With transition-state theory on ωB97M(2)//PBE0-D3(BJ), we obtain for the gas-phase reaction SiMe3(NEtMe) → SiMe3(NHMe) + C2H4 (remark: not checked against measurements) a log10 of the high-pressure rate constant in s⁻¹ (200 °C) of -17.6, a log10 of the high-pressure rate constant in s⁻¹ (300 °C) of -12.2 and a log10 of the high-pressure rate constant in s⁻¹ (400 °C) of -8.4.